Computed values

Task: estimate the DFT-r2SCAN result for HfW7 (space group C2/m).
Answer: V/N 16.4 Å³ per atom

Task: estimate the r2SCAN+rVV10 result for AlLi3Sb2 (space group Cmce).
Answer: ρ_calc 3.60 g/cm³, formation energy ΔEcp relative to the most competing phases -23 meV per atom and cohesive energy Ec 2.95 eV atom⁻¹

Task: estimate the DFT-r2SCAN result for SnAlGaInAu2 (space group P-4m2).
Answer: V/N 21.3 Å³ per atom

Q: What does DFT-r2SCAN give for Pd2SrAs2 (space group I4/mmm)?
A: The E_form is -0.84 eV atom⁻¹.

Q: What does DFT-r2SCAN give for NbHf5S8 (space group Pm) (remark: the magnetic order is undecided)?
A: The maximum local magnetic moment is 0.15 μB, the magnetisation μ0M is 0.01 T, the magnitude of the spin polarization at the Fermi level is 20 % and the min(E_non-FM) − EFM is 4 meV per magnetic atom.

Task: estimate the DFT-PBEsol result for AlGa2Ni3 (space group Cmmm).
Answer: ρ_calc 8.03 g/cm³, formation energy ΔEcp relative to the most competing phases 22 meV per atom and Fermi-level density of states 0.40 per eV per atom

Q: What does DFT-HSE06 give for Ba3VSe5 (space group Pnma)?
A: The calculated VBM–CBM gap is 1.79 eV.

Q: What does DFT-HSE06 give for Al2W3N6 (space group Cm)?
A: The calculated VBM–CBM gap is 1.59 eV.

Task: estimate the r2SCAN+rVV10 result for Cd2RaAs2 (space group P-3m1).
Answer: V/N 28.3 Å³ per atom

Q: What does DFT-HSE06 give for Ga3Mg3NaTe8 (space group P-4)?
A: The calculated VBM–CBM gap is 2.25 eV.

Task: estimate the r2SCAN+rVV10 result for Zn5CuS5Cl (space group Pmc2_1).
Answer: E_form -0.90 eV atom⁻¹

Task: estimate the r2SCAN+U result for V3Mn2Ca2NaO12 (space group I4_1/acd).
Answer: E_form -2.67 eV atom⁻¹